Simulation summary

AsNa6PS8 in Pm | r2SCANh (remark: doubtful: it includes the strain energy of another functional's geometry) | energy of mixing from Na3AsS4 and Na3PS4 in the Pmn21 structure 0.107 meV/atom